{"compound": "the reaction 26 HfSi(s) + Hf(N(CH3)2)3Cp(g) → 13 HfSi2(s) + 11 HfC(s) + 3 HfN(s) + 23/2 H2(g)", "method": "r2SCAN+rVV10//rev-vdW-DF2", "remark": "this method missed its lab check, putting depositions too far uphill", "electronic energy of reaction [eV]": -8.19, "free energy of reaction, ΔG_r, at 200 °C and a partial pressure of 1 bar for each gas [eV]": -16.69, "free energy of reaction, ΔG_r, at 300 °C and a partial pressure of 1 bar for each gas [eV]": -17.85, "free energy of reaction, ΔG_r, at 400 °C and a partial pressure of 1 bar for each gas [eV]": -19.06}
{"compound": "Ag in the symmetric tilt Σ3(112)/[1-10] GB of fcc Ir", "system": "one solute atom per 0.72 nm²", "method": "RPBE", "remark": "only its sign in r2SCAN was checked against measurements", "Rice-Wang embrittlement energy per solute atom, signed negative for embrittlers and positive for cohesion enhancers, solute not redistributed after cleavage [eV]": -0.49}
{"compound": "the reaction SiH3Cl* → SiH3* + Cl* on Si-terminated MnP-type RhSi(011) (axes b < a < c) precovered with 4.4 PF3 per nm²", "system": "1.58 nm² cell", "method": "r2SCAN+rVV10//rev-vdW-DF2", "remark": "the same calculation in rev-vdW-DF2 missed its lab check on clean surfaces' barriers", "reverse barrier height, E_b,rev, from products at infinite separation on the surface [eV]": 2.02, "TS energy vs. gas-phase reactant [eV]": 1.00}
{"compound": "subsurface interstitial O under the N-terminated ε-TaN(10-11) surface", "system": "1.2 O atoms/nm², most stable site up to 2.15 Å deep", "method": "rev-vdW-DF2", "remark": "metastable, as a structure with a displaced host atom lies lower", "maximum atomic displacement d_max in the host [Å]": 0.25, "elastic strain energy stored in the host lattice [eV]": 0.84}
{"compound": "reaction RuCl4* + Si* → RuCl3* + SiCl* on Ru/Si-terminated CsCl-type RuSi(110) precovered with 14.4 Si per nm²", "system": "0.97 nm² cell", "method": "rev-vdW-DF2", "remark": "this method puts whole depositions too far uphill; the surface itself rearranges; an adsorbed state may be short-lived; the layer rearranges into a higher form than its reference, and a lower one may exist", "energy change of the surface reaction, each species adsorbed on its own [eV]": -1.65}
{"compound": "RuAl(110) surface carrying 4.0 Cl atoms per nm² on its terrace", "system": "etch step *RuCl + *Cl → RuCl2(g) (the Ru is an adatom, and takes Cl from the terrace), 1.00 nm² cell", "method": "r2SCAN+rVV10", "remark": "its electronic state is in doubt; r2SCAN+rVV10's magnetism here may be an artefact", "zero-point correction to the activation barrier [eV]": -0.03}
{"compound": "[Ca(C5H7O2)(OH)(H2O)3] in water", "system": "distorted octahedral, singlet, ligand bound by 2 carbonyl O; ligand, in any protonation state: acetylacetonate", "method": "ωB97M-V/SMD//B3LYP-D4 with no outer waters", "HOMO energy [eV]": -8.468, "LUMO energy (may be a diffuse state) [eV]": 0.502, "solvation energy ΔE_solv in implicit solvent [kJ mol⁻¹]": -180.9, "electric dipole moment [D]": 11.35}
{"compound": "a free-standing (101) film of 6 cation layers cut from anatase (I41/amd) TiO2", "system": "2×1 cell, bare, doped with 1 Si for Ti per 39 Å² cell, dopants in the outermost cation layer", "method": "LDA on r2SCAN+rVV10 geometries", "remark": "not checked against measurements", "solution energy (taking up α-cristobalite and giving off rutile TiO2) [eV per Si]": 0.752, "change in E_vac(dopant side) − E_vac(far side) due to doping [eV]": 0.17}
{"compound": "the reaction CH2CHCHC* → CHCHCHC* + H* on Mo/Si-terminated tetragonal MoSi2(110)", "method": "RPBE//rev-vdW-DF2", "remark": "not checked against measurements", "energy change of the surface reaction, each species adsorbed on its own [eV]": 0.29}
{"compound": "Ru_Al in NiAl(100) (Al termination, depth 2.9 Å)", "method": "RPBE on rescaled rev-vdW-DF2 geometries", "remark": "the same calculation in rev-vdW-DF2 missed its lab check on pure metals", "energy of segregation from the corresponding site 5.7 Å deep to this site (negative if favorable) [eV]": -0.69}
{"compound": "gas-phase dissociative electron attachment e⁻ + AlCl2(dmp) → AlCl(dmp)⁻ + Cl", "system": "dmp: 3-dimethylaminopropyl", "method": "CCSD(T)//ωB97X-D3(BJ)", "remark": "not checked against measurements", "thermodynamic threshold energy at 0 K [eV]": 4.65}
{"compound": "[TiO(C5H7O2)2(H2O)] in water", "system": "distorted octahedral, singlet, ligand bound by 4 carbonyl O; ligand, in any protonation state: acetylacetonate", "method": "ωB97M-V/SMD//B3LYP-D4 with no outer waters", "IAO net charge q(Ti) [e]": 1.39, "mean intrinsic atomic orbital charge per acetylacetonate ligand [e]": -0.37, "intrinsic atomic orbital (IAO) partial charge of the oxo ligand [e]": -0.69, "IAO charge on the water ligand [e]": 0.05, "charge of the most positive hydrogen atom in the intrinsic atomic orbital basis [e]": 0.414}